1. InSe [#139]: GAM mean atomic volume 35.9 Å³ per atom